MnPd2In (space group Fm-3m), +1.5% biaxial strain in the (001) plane, other dimensions held by HSE06 => net magnetic moment 1.2 μB per atom
Y2BaO4 (space group Fd-3m) by r2SCAN => formation energy -3.6 eV per atom